DFT results

- Ti4SiN3 in R-3m, (01-18) surface: r²SCAN surface energy 1.59 J/m²